First-principles data

1. CoSnO$_4$ (space group P$\bar{1}$): r²SCAN+U+rVV10 maximum local magnetic moment 0.89 μB, saturation magnetic polarisation J$_s$ 0.00 T, energy gain of the FM state over the most stable alternative spin configuration -4 meV per magnetic atom